Q: What does HSE06 on r²SCAN+rVV10 geometries give for Ge-doped rocksalt GaN with Ge on 18.8% of cation sites and charge-compensating cation vacancies on 6.25% (stress-free, one quasi-random Ga36Ge9N48 cell) (remark: this method missed its lab check)?
A: The calculated band gap (counting any defect levels) is 2.16 eV.

Q: What does r²SCAN+rVV10//rev-vdW-DF2 give for a (201) slab of HfSi [Pnma] (outer planes as cut: HfSi/Si/Si/HfSi at depths of 0.0/0.6/0.9/1.6 Å, axes: 6.9 × 3.8 × 5.2 Å) (remark: not checked against measurements)?
A: The work function is 4.03 eV.